Simulation summary

CrMoPt8 (P4/m) by PBEsol (remark: without LO-TO splitting) → highest optical phonon frequency at Γ 212 cm-1
Sn$_{3}$Si$_{2}$C (Cm) by PBEsol → average DOS within approximately ±0.4 eV of the Fermi level 0.118 states/eV per atom, highest zone-center phonon frequency of the computed cell 781.8 cm-1
Ba2Ag (I4/mcm), on the lattice of Ca2Ag by PET-OMat-S (machine-learned potential) (remark: without LO-TO splitting) → highest optical phonon frequency at Γ 137 cm-1
Ti4Pt (R-3m) by PBEsol → lowest optical phonon frequency at Γ (imaginary shown as negative) 146.7 cm-1, phonon-limited in-plane resistivity ρ$_{ab}$ at 300 K 55.88 μΩ-cm, c-axis resistivity due to electron-phonon scattering at 300 K 61.38 μΩ-cm, EPC constant λ 0.686, electron mean free path (EMFP) at 300 K 2.076 nm
CaBiAsO6 (P312) by r²SCAN+D3(BJ) → static ε$_{r}$ 11.1
Cu2ZnHfS4 (I-42m), +1.6% biaxial strain in the (001) plane, other dimensions held by PBEsol → lowest optical phonon frequency at Γ (imaginary shown as negative) 65.21 cm-1
Ba2AuSb (P4/mmm), on the lattice of Sr2AuSb by r²SCAN → product of resistivity and electron mean free path in the ab plane 62.72 10⁻¹⁶ Ω m², c-axis resistivity–mean free path product 19.86 10⁻¹⁶ Ω m²
TaCoIr$_{2}$ (I$\bar{4}$m2) by WC → average DOS within approximately ±0.2 eV of the Fermi level 0.923 states/eV per atom, mean magnitude of the group velocity on the Fermi surface 2.666 10⁵ m/s
Tl$_{4}$As$_{3}$Bi (P$\bar{4}$3m) by GAM → volume per atom 37.6 Å3/atom
Al5As2Sb3 (Imm2) by PET-OMAD-S (machine-learned potential) (remark: without LO-TO splitting) → highest optical phonon frequency at Γ 344 cm-1
Zn$_{2}$Mg$_{2}$SeTe$_{3}$ (R3m) by HSE06 → volume per atom 29.5 Å3/atom
Sn5STe4 (C2/m) by SevenNet-l3i5 (machine-learned potential) → formation energy from the elements -0.31 eV/atom
AlIn3N4 (P-43m) by GFN1-xTB (tight binding) → lowest optical phonon frequency at Γ (imaginary shown as negative) 85.43 cm-1
Cs$_{2}$SnCl$_{4}$Br$_{2}$ (C2/m) by r²SCAN+D3(BJ) → lowest optical phonon frequency at Γ (imaginary shown as negative) 38.03 cm-1, mean electronic dielectric constant ε$_{∞}$ 3.025, directionally averaged long-wavelength refractive index 1.739
BaZnCO$_{3}$F$_{2}$ (P6$_{3}$/m) by r²SCAN+D4 (remark: without LO-TO splitting) → highest optical phonon frequency at Γ 1464 cm-1
Sr$_{3}$Ca$_{3}$SnS$_{8}$ (R$\bar{3}$m), +3% uniaxial strain parallel to [11$\bar{2}$0] by PBEsol (remark: doubtful) → static ε$_{r}$ 11.4